Calculated properties

MgMnCl<sub>4</sub> in R-3m, no. 166
functional: r2SCAN+U+rVV10
remark: the magnetic order is undecided
maximum local magnetic moment: 4.49 μB
μ_0M_s: 0.43 T
energetic preference for ferromagnetism over the lowest-lying alternative ordering: 0.0 meV per magnetic atom

SbO2 in P2/c
functional: r2SCAN+D3
magnetic moment: 0.0 μB/atom

γ-TeO<sub>2</sub>
functional: DFT-PBE
magnetic moment: 0.0 μB/atom

GdIr<sub>4</sub>Be in Cmmm, no. 65
functional: DFT (r2SCAN)
magnetic moment: 0.0 μB/atom